compound  symmetry  functional  result
KAg5S3  P-62c  r²SCAN  E_form -0.41 eV/atom
paralammerite (Cu3(AsO4)2)  -  r2SCAN+U  paramagnetic Curie temperature θ_p -36 K